Formula & System & Theory & Remark & Depth z of the projectile 0.8 fs into the simulation [Å] & Depth z of the projectile 5 fs into the simulation [Å] & Depth z of the projectile 9.2 fs into the simulation [Å] & Depth z of the projectile 13.5 fs into the simulation [Å] & Depth z of the projectile 18.1 fs into the simulation [Å] & Depth z of the projectile 19.1 fs into the simulation [Å] \\
\hline
Si(111) fully capped with H on top Si sites, 5.2 nm⁻² of which have been exchanged for Cl & one impact of a neutral 50 eV Ar atom, perpendicular impact on a slab at 0 K, lateral offsets of 1.16 Å from Cl lying 2.0 Å above the uppermost host atom and 1.16 Å from Si lying 0.1 Å below it, depth positive below that atom & r2SCAN molecular dynamics & the slab is thin for this impact; one trajectory, not a mean & -5.49 & -4.84 & -4.19 & -3.55 & -2.91 & -2.78 \\